Calculated properties

[Ni(H2NSO3)(H2O)5]+ in water, octahedral, triplet, ligand bound by 1 amide N; ligand, in any protonation state: sulfamate
functional: ωB97M-V/SMD//B3LYP-D4 with no outer waters
remark: a structure keeps a stray imaginary mode
Wiberg bond order from Ni to the ligand's amide N: 0.19
minimum Ni–water Wiberg bond order: 0.16
WBI_max(Ni–OH₂): 0.17